First-principles data

CrRh₈ [I4/mmm]
functional: r2SCAN
lattice parameter a: 8.021 Å
lattice parameter c: 3.766 Å

ScAlN2 [P3m1], (11-20) surface, 8.3 Å film
functional: LDA
remark: doubtful: it includes the strain energy of another functional's geometry
γ_surf: 1.7 J/m^2

Ti₆PtGe₂ [P6̄2m], (101̄0) surface, thickness t = 18.6 Å
functional: PBEsol
work function: 4.1 eV

InAlS₂Se [Cmc2₁], two-dimensional crystal, number of layers: 2
functional: HSE06+D3
calculated band gap: 2.9 eV

spinel ZnGa2O4 [Fd-3m], Co substituting for Zn, 1 in 4
functional: PBEsol
substitution energy: 2.1 eV

CsKNiC₄N₄ [C2/c], neutral missing potassium atom, supercell size: 44 atoms
functional: PBEsol
total spin magnetic moment of the cell: 1 Bohr magnetons
largest local spin magnetic moment μ_spin: 0.232 Bohr magnetons

Mo₂Ru₅ [R3̄m], (0001) surface, thickness t = 15.5 Å
functional: PET-OMat-S (machine-learned potential)
γ_surf: 1.8 J/m^2

GeCr₂VSe₂S₄ [P1]
functional: r2SCAN
remark: doubtful: it includes the strain energy of another functional's geometry
formation energy from the elements: -0.7 eV atom⁻¹

TaMo₆ [R3̄]
functional: PET-OMat-S (machine-learned potential)
lowest optical phonon frequency at Γ (imaginary shown as negative): 133.6 cm^-1

Sc₅Hf₃N₈ [R3̄m], nitrogen-site arsenic (next to 3 Hf and 3 Sc), 1 out of 16
functional: PBEsol
substitution energy: 5.2 eV

Ba₂Nb₂O₇ [C2/m], barium-site lanthanum, 1 out of 6
functional: PBEsol
calculated largest spacing between adjacent energy levels near the Fermi level: 4.217 eV
calculated HOMO-LUMO energy gap ΔE_HL: 0.000 eV

Hf3PtS8, neutral Pt-on-Hf antisite (site 1 of 2) in a sheet, 36-atom cell
functional: optPBE-vdW
ionisation energy: 6.5 eV